compound	space group	case	method	remark	result
Bi4Se3S3	Pmc21, No. 26	bismuth vacancy (V_Bi), on the 2a site, fractional coordinates 0, 0.09, 0	HSE06	-	(3+/+) transition level above the valence band 0.52 eV; (3+/+) transition level below the conduction band 1.16 eV
BaYAgSe3	Cmcm	Se vacancy, site 8f at 0 0.36 0.05	r2SCAN+rVV10 with HSE06 band edges	further charges may be stable	(2+/+) double donor level above the valence band 0.67 eV; (2+/+) double donor level below the conduction band 1.41 eV; (+/0) donor level above the valence band 1.03 eV; (+/0) donor level below the conduction band 1.04 eV
YCuW2O8	P-1, No. 2	magnesium replacing copper (Mg_Cu)	r2SCAN with HSE06 band edges	further charges may be stable	(+/0) donor level above the valence band 1.83 eV; (+/0) donor level below the conduction band 0.53 eV
Pb2B2O5	P1, No. 1	fluorine replacing oxygen (F_O), on the 1a site, fractional coordinates 0.9, 0.43, 0.41	r2SCAN with HSE06 band edges	further charges may be stable	(+/−) transition level above the valence band 3.07 eV; (+/−) transition level below the conduction band 0.69 eV
Y2MoO3(SeO3)3	P-1, No. 2	molybdenum interstitial (Mo_i)	HSE06	-	(6+/5+) transition level above the valence band 0.60 eV; (6+/5+) transition level below the conduction band 3.58 eV; (5+/3+) transition level above the valence band 0.79 eV; (5+/3+) transition level below the conduction band 3.39 eV; (3+/2+) triple donor level above the valence band 2.03 eV; (3+/2+) triple donor level below the conduction band 2.16 eV
triclinic Ag2Mo2O7	-	nitrogen replacing oxygen (N_O), Wyckoff site 2i, x = 0.14, y = 0.75, z = 0.84	HSE06	-	(3+/2+) triple donor level above the valence band 0.15 eV; (3+/2+) triple donor level below the conduction band 2.94 eV
Mg2TeSe	Cm, No. 8	fluorine replacing tellurium (F_Te), on the 2a site, fractional coordinates 0.43, 0, 0.8	DD-RSH-CAM	-	(+/0) donor level above the valence band 2.95 eV; (+/0) donor level below the conduction band 0.80 eV; (0/−) acceptor level above the valence band 2.96 eV; (0/−) acceptor level below the conduction band 0.79 eV
SrLaAgSe2S	Cmcm	S vacancy	r2SCAN+rVV10 with HSE06 band edges	further charges may be stable	(2+/0) transition level above the valence band 0.78 eV; (2+/0) transition level below the conduction band 1.53 eV